Simulation summary

formula	space group	system	method	remark	result
monoclinic Nb$_2$PdS$_6$	C2/m, no. 12	Mn as a dilute alloying solute	r2SCAN+rVV10	it replaces Pd; with a chemical potential of -0.91 eV for the replaced atom	heat of solution from its element -1.59 eV
tetragonal tungsten disilicide	-	Mo as a dilute alloying solute	DFT-r2SCAN	it replaces W; with a chemical potential of -0.94 eV for the replaced atom	heat of solution from its element -1.42 eV
L10 MnIr	P4/mmm	dilute Al solute	DFT-r2SCAN	it replaces Mn; with a chemical potential of -0.91 eV for the replaced atom	heat of solution from its element -1.50 eV
cubic TaW	Pm$\bar{3}$m, no. 221	P as a dilute alloying solute	DFT-r2SCAN	it replaces W; with a chemical potential of -0.18 eV for the replaced atom	heat of solution from its element -0.52 eV
CaBe2Ge2-type SrPd$_2$Sb$_2$	-	Ir as a dilute alloying solute	DFT-r2SCAN	it replaces Pd; with a chemical potential of -0.84 eV for the replaced atom	heat of solution from its element -0.36 eV
tetragonal Sr$_2$Bi$_2$Ti$_2$OF$_2$	I4/mmm, no. 139	Au as a dilute alloying solute	DFT-r2SCAN	it replaces O; with a chemical potential of -5.67 eV for the replaced atom	heat of solution from its element -0.37 eV
rhombohedral Sb$_4$Te$_3$	R$\bar{3}$m, no. 166	Sn as a dilute alloying solute	r2SCAN+rVV10	it replaces Sb; with a chemical potential of 0.0 eV for the replaced atom	heat of solution from its element -0.52 eV
beta-tin	-	Se as a dilute alloying solute	DFT-r2SCAN	it replaces Sn	heat of solution from its element -0.20 eV; change of volume -2.0 Å³ per solute atom; strongest binding with a neighbouring vacancy 0.23 eV
hexagonal ZrP	P63/mmc	dilute Zn solute	DFT-r2SCAN	it replaces Zr; with a chemical potential of -2.98 eV for the replaced atom	heat of solution from its element 0.52 eV
cubic Laves phase LaNi$_2$	-	Cu as a dilute alloying solute	DFT-r2SCAN	it replaces La; with a chemical potential of -0.23 eV for the replaced atom	heat of solution from its element -0.05 eV
W (tungsten)	-	Te as a dilute alloying solute	DFT-r2SCAN	it replaces W	heat of solution from its element 3.07 eV; heat of solution at saturation 3.25 eV; change of volume 3.4 Å³ per solute atom; strongest binding with a neighbouring vacancy 1.12 eV
hexagonal Cr$_2$GaC (chromium gallium carbide)	P6$_3$/mmc, no. 194	Al as a dilute alloying solute	DFT-r2SCAN	it replaces Ga; with a chemical potential of -0.42 eV for the replaced atom	heat of solution from its element -0.35 eV
orthorhombic CrNiSi	Pnma, no. 62	dilute boron on the silicon site	DFT-r2SCAN	with a chemical potential of -0.9 eV for the replaced atom	heat of solution from its element 0.07 eV
SrRuO3	Pnma	dilute Al solute	DFT-r2SCAN	it replaces Ru; with a chemical potential of -1.27 eV for the replaced atom	heat of solution from its element -6.82 eV
hexagonal palladium silicide	-	As as a dilute alloying solute	DFT-r2SCAN	it replaces Si; with a chemical potential of -1.28 eV for the replaced atom	heat of solution from its element -0.63 eV
tetragonal YPd$_2$Ge$_2$	I4/mmm, no. 139	dilute boron on the germanium site	DFT-r2SCAN	with a chemical potential of -0.35 eV for the replaced atom	heat of solution from its element 0.85 eV
orthorhombic Pd$_3$S	Cmcm, no. 63	In as a dilute alloying solute	DFT-r2SCAN	it replaces Pd; with a chemical potential of -0.06 eV for the replaced atom	heat of solution from its element -0.37 eV
Mo2Ga2C	P63/mmc	dilute O solute on C's site	DFT-r2SCAN	with a chemical potential of -0.13 eV for the replaced atom	heat of solution from its element -0.18 eV
hexagonal Ta$_5$N$_6$	P6$_3$/mcm, no. 193	dilute oxygen on the nitrogen site	DFT-r2SCAN	with a chemical potential of -1.02 eV for the replaced atom	heat of solution from its element -2.28 eV
L10 NiPt	P4/mmm, no. 123	Sc as a dilute alloying solute	DFT-r2SCAN	it replaces Ni; with a chemical potential of -0.16 eV for the replaced atom	heat of solution from its element -2.86 eV
cubic Ti$_4$CN$_3$	Pm$\bar{3}$m, no. 221	Te as a dilute alloying solute	DFT-r2SCAN	it replaces N; with a chemical potential of -2.98 eV for the replaced atom	heat of solution from its element 6.72 eV
Ti2AlN	P63/mmc	dilute W solute	DFT-r2SCAN	it replaces Al; with a chemical potential of -0.78 eV for the replaced atom	heat of solution from its element 0.71 eV
trigonal Hf$_6$CO	P$\bar{3}$1c, no. 163	Co as a dilute alloying solute	DFT-r2SCAN	it replaces O; with a chemical potential of -5.67 eV for the replaced atom	heat of solution from its element 1.32 eV
Pd3B	Pnma	dilute O solute on B's site	DFT-r2SCAN	with a chemical potential of -0.56 eV for the replaced atom	heat of solution from its element 0.34 eV